First-principles data

- MgAgZn in No. 74: r2SCAN meta-GGA electron-phonon coupling constant λ 0.320, electrons' mean free path at 300 K 16.91 nm
- PtCoO2 in No. 166, [0001]–[11-20] shear strain: +2.25%: r2SCAN meta-GGA electron-phonon coupling constant λ 0.065, electrons' mean free path at 300 K 66.23 nm
- NbMo5 in Cmmm: r2SCAN meta-GGA electron-phonon coupling constant λ 0.315, electrons' mean free path at 300 K 14.99 nm
- SrTi2N3 in Immm: r2SCAN meta-GGA electron-phonon coupling constant λ 0.349, electrons' mean free path at 300 K 5.271 nm
- AgAl3 in No. 15: r2SCAN meta-GGA electron-phonon coupling constant λ 0.454, electrons' mean free path at 300 K 12.24 nm
- SrAgZn in Imm2: r2SCAN meta-GGA electron-phonon coupling constant λ 0.386, electrons' mean free path at 300 K 6.986 nm
- TiRuRhMg in No. 216, at the lattice parameters of TiRuRhIn: DFT (PBEsol) electron-phonon coupling constant λ 0.338, electrons' mean free path at 300 K 7.201 nm
- Pd3Zn in No. 47: DFT (PBEsol) electron-phonon coupling constant λ 0.229, electrons' mean free path at 300 K 12.94 nm
- MoW3 in No. 10: DFT (PBEsol) electron-phonon coupling constant λ 0.304, electrons' mean free path at 300 K 16.03 nm
- TiTa2Mo in No. 225, at the lattice parameters of TiV2Mo: DFT (PBEsol) electron-phonon coupling constant λ 0.771, electrons' mean free path at 300 K 4.034 nm
- TiAl3 in No. 47, at the lattice parameters of NiAl3: DFT (PBEsol) electron-phonon coupling constant λ 0.332, electrons' mean free path at 300 K 8.535 nm
- MoCo2B4 in No. 71: DFT (PBEsol) electron-phonon coupling constant λ 0.171, electrons' mean free path at 300 K 15.42 nm